DFT results

PBEsol ΔSCF on r²SCAN+rVV10 geometries predicts that a surface Si atom (bonded to 3 O, and to O of the adsorbate; 1.2 Å below the adsorbate-free surface's top heavy atom) beside reacted MeCHO (inserted into a surface Si-O bond) on amorphous SiO₂ with 4.1 OH groups/nm² (surface concentration Γ = 0.69 nm⁻²) (remark: its lab check passed, but had no case like this; one small patch, and a learned potential made the glass; the surface is metastable, as it has a lower form; other products may be lower) has a core-level Si 2p3/2 binding energy (from the vacuum level of the adsorbate-free surface, calibrated to one measured line) of 108.53 eV and a core-level Si 2p3/2 binding-energy shift (relative to the substrate's own line) of -0.06 eV.